| compound | space group | system | theory | remark | result |
|---|---|---|---|---|---|
| a bilayer of GaSe-type GaInSe2 (Se-Ga-In-Se from the bottom) with its upper layer shifted 7/12 of the cell's long diagonal from AbbA AccA stacking | - | sites lettered from the bottom, anions in capitals, AbbA BaaB is at 1/3 | r2SCAN+rVV10 | not checked against measurements | energy relative to AbbA BaaB stacking 10.43 meV per unit cell; interlayer spacing between the facing atomic planes 3.276 Å; electrostatic potential step (vacuum above minus below) -494.1 mV |
| reaction Al(Me-amd)Cl* → Al(Me-amd)* + Cl* on Al-terminated NiAl(100) | - | Me-amd: N,N'-dimethylacetamidinate | rev-vdW-DF2 | this method puts whole depositions too far uphill | reaction energy (each species adsorbed separately) 0.02 eV |
| bare Al(111) | - | band of the antisymmetric C-H stretch of CH3 bonded to Al (2 modes per cell) at the reacting site after the step SiMe3* → SiMe2* + Me* (earlier: SiMe3(NMe2) dissociates at its bond to NMe2), 1.1 nm² cell | PBEsol | such values missed their lab check in r2SCAN+rVV10; the product may have lower forms | harmonic wavenumber (intensity-weighted mean) 3013 cm-1 |
| α-cristobalite SiO2(101) with a single-silanol density of 4.9 nm⁻² | - | band of the bend of OH bonded to Hf and Si (one mode per cell) at the reacting site after the step Hf-O-H* + Hf(NMe2)4 → Hf-O-Hf(NMe2)3* + HNMe2 (earlier: HfCl4 binds at O-H and loses Cl as HCl, then H2O replaces the grafted group's Cl with OH, releasing HCl (three times)), cell area 1.6 nm² | r2SCAN+rVV10 | not checked against measurements; the product may have lower forms | infrared intensity (per cell, field normal to the surface) 1.0 km/mol |
| the first transition state in the aqueous cleavage of the Si-O bond of Si(OH)3-OH by water (helped by NH3) | - | 3 further explicit waters, etchant at 1 mol/L, associative path; at this point: Si-O forms | ωB97M-V/SMD//B3LYP-D4 | - | Si-O Wiberg bond order (bond to the leaving group) 0.76; intrinsic atomic orbital charge on the central Si 1.89 e; intrinsic atomic orbital charge on the leaving O -0.94 e; Si-O Wiberg bond order (forming bond) 0.26 |
| an intermediate of the gas-phase oxidative addition CoH(PF3)3 + H2 → CoH3(PF3)3 | - | singlet, with both the old and the new bonds | r2SCAN-D4//ωB97X-D3(BJ) (ωB97X-V for some structures) | not checked against measurements | enthalpy at 298 K relative to the separated reactants -97.6 kJ/mol |
| H2* dissociation to 2 H* on CH3/Ru(0001) at a coverage of 6.9 CH3/nm² | - | surface cell area 1.02 nm² | harmonic transition-state theory on r2SCAN+rVV10//rev-vdW-DF2 | the same calculation in rev-vdW-DF2 missed its lab check on clean surfaces' barriers | log10 of the backward rate constant in s⁻¹ (300 °C, per site at unit coverages) 9.6; log10 of the reaction probability per collision from the gas (300 °C, if the layer doesn't block it) 0.0 |
| elementary step HCOOH* → COOH* + H* on N(CH3)2-covered Mo(321) with 3.6 preadsorbed N(CH3)2 per nm² | - | surface cell area 1.11 nm² | rev-vdW-DF2 | not checked against measurements | reaction energy (each species adsorbed separately) -0.84 eV |
| gaseous AlMeCl2 | - | name: dichloro(methyl)aluminium | G0W0@ωB97X-D3(BJ)//ωB97X-D3(BJ) | not checked against measurements | binding energy of occupied level 8 (counted from the highest, with levels of like energy grouped) 15.2 eV; binding energy of occupied level 9 (counted from the highest, with levels of like energy grouped) 22.7 eV; binding energy of occupied level 10 (counted from the highest, with levels of like energy grouped) 25.1 eV |
| monoclinic ZrO2 | - | Si_{Zr}-Ti_{Zr} pair, charge -1, spin 1/2, about C1 symmetry, nucleus: Zr with 7 O at 2.07 to 2.25 Å, 3.37 Å from the atom with the most spin | HSE06 | - | net spin on the atom (in its Voronoi cell) 0.002 electrons; net d spin on the atom (in its PAW sphere) 0.001 electrons |
| bare Co(0001) | - | ordered monolayer of the phosphonic acid C12H11O3P (R-PO(OH)2 → RPO3H* + ½ H2, R = biphenyl-4-yl), 4.76 molecules per nm², 2 per cell | rev-vdW-DF2 | this kind of calculation missed its lab check; such changes were mostly too negative | change in work function on coating -2.61 eV |
| silicon–carbon bond rupture by F⁻ together with NH4⁺ in water for the Si(OSiH3)2(OH)–CH3 cluster representing a low-k organosilicate | - | direct reaction with 1 M pre-associated etchant without forming an adduct, 3 extra explicit solvent waters | LC-ωPBE-D3(BJ)/SMD//B3LYP-D4 | this method missed its lab check; the change with temperature is unreliable | log10 of the Eyring rate per bond in s⁻¹ (80 °C, 1 mol/L of preassociated etchant) -16.0 |
| t-phase ZrO2 (P42/nmc) doped with 6.25% Y (cation-site basis) and 3.12% Cl (anion-site basis) | - | 0 GPa, Zr30Y2O62Cl2 quasirandom supercell, single configuration | r2SCAN+rVV10 | not checked against measurements | calculated band gap (counting any defect levels) 4.08 eV |
| freestanding (001)-oriented tetragonal HfO2 (P42/nmc) thin film with a thickness of 6 cation layers | - | 4 adsorbed H2O per face per 25 Å² surface unit cell, indices based on a 3.6 × 3.6 × 5.2 Å unit cell | r2SCAN+rVV10 | not checked against measurements; it may have no barrier to the lower form; only metastable | mean Bader charge of H2O bound to no cations (at the surface) 0.00 e; mean bond length of H2O bound to 2 cations (at the surface) 2.43 Å; mean Bader charge of H2O bound to 2 cations (at the surface) -0.02 e |
| amorphous indium-gallium oxide (1:5 In:Ga) | - | Ga atom (neighbours O at 1.85, 1.87 and 1.89 Å; H at 1.56 Å; nearest metal Ga at 3.05 Å; 1.56 Å from the defect) at an O vacancy holding one H (charge -1; as H on metal; the missing O was bonded to 1 In and 2 Ga; nearest metals Ga at 1.7 Å, In at 1.8 Å, Ga at 2.2 Å, Ga at 3.2 Å and Ga at 3.3 Å) | HSE06 on r2SCAN geometries | such values missed their lab check; a learned potential made the glass; metals trap two of the electrons, and in HSE06 such forms are almost never as stable as charge +1 | quadrupole coupling C_Q of ⁷¹Ga -22.8 MHz; field-gradient asymmetry η 0.29 |
| ZrHfO4 | Pc | C_{O}-Y_{Zr} pair, polar orthorhombic phase, Hf and Zr in alternate (001) planes, charge +2, spin 1/2, on the O site with 2 Hf and 2 Zr at a mean 2.19 Å, about C1 symmetry, nucleus: Zr with 6 O at 2.06 to 2.19 Å and 1 C at 2.34 Å, 2.34 Å from the atom with the most spin | DD-PBE0 on HSE06 geometries | the isotropic part is numerically unsure by about 3 MHz; the isotropic part lacks core polarization | isotropic ⁹¹Zr hyperfine coupling a 0.34 MHz |